First-principles data

According to DFT (r2SCAN), Mg5Al9 (R-3m) has an E_form of 0.04 eV atom⁻¹. According to r2SCAN+rVV10, CaSnSeS (Pmm2, #25) has an average Bader volume of Ca of 13.9 Å³, an average Bader volume of Sn of 22.9 Å³, an average Bader volume of Se of 34.7 Å³ and an average Bader volume of S of 29.7 Å³. According to r2SCAN+rVV10, CaPbSe2 (P4/mmm) has a m_n* parallel to the (001) plane of 0.12 m_0 and an electron effective mass along the c axis of 0.66 m_0. According to DFT (r2SCAN), PdAu4Zn (C2/m, #12) has an unscreened Drude plasma frequency ħω_p of 7.45 eV, a lowest bare plasma energy over all polarisations of 7.22 eV, a negative of the ratio of the real to the imaginary part of the permittivity at 633 nm of 0.79, a solar absorptivity of the opaque material of 28 %, a T_vis of a 10 nm film of 37 % and a width of the energy range where the principal components of Re ε differ in sign of 0.00 eV.